First-principles data

ZrHfN2 [C2/m] / PET-OMAD-S (machine-learned potential) / volume 12 Å³/atom
InPO3 [R3m] / HSE06@PBE / calculated band gap 2.0 eV
B6N5P [P-6m2] / PBE+D3 / mean electron mass 0.11 m_e
Ni3Y2LuSb3 [P3m1], uniaxially strained by +2% along [11-20] / GGA-PBE / mean transverse strain -0.486 %
BAlSb2 [R3m], +1% biaxial strain in the (0001) plane, other dimensions held / vdW-DF-C09 (remark: doubtful: the average over energy may be far from the value at the Fermi level itself, and can even change the other way) / density of states within about 0.2 eV of the Fermi level 0.034 states/eV per atom
Zn2SeTe [P3m1], +3% shear strain between [1-100] and [0001] / GLLB-SC / calculated smallest direct gap 1.101 eV; vs observed: unstrained ZnSe0.5Te0.5 (alloy, F-43m): band gap 2.3 eV
cubic perovskite LAO / GW (G0W0 from PBEsol) / calculated smallest direct gap 5.078 eV; vs observed: LaAlO3 (perovskite, R-3c): band gap 5.6 eV
gray selenium (Se), under biaxial strain of -1% in the (11-20) plane / PBE+D3(BJ) / lowest optical phonon at the zone centre (negative if imaginary) 127.9 cm⁻¹
zincblende SnSi, under biaxial strain of -1.5% in the (111) plane / LDA / calculated band gap 0.3 eV
In5NP2As2 [R3m] / PET-OMAD-S (machine-learned potential) / shear modulus (Hill average) 27.66 GPa / Young's modulus (Hill average) 72.69 GPa / elastic constant C11 104.9 GPa / elastic constant C12 45.53 GPa / elastic constant C13 39.74 GPa / elastic constant C33 127.0 GPa
SnGeSe2 [Pmn2_1] / HSE / calculated smallest direct gap 1.353 eV
Sn2ScKO6 [P4/mmm], at 12 GPa / GGA-PBEsol / calculated band gap 2.1 eV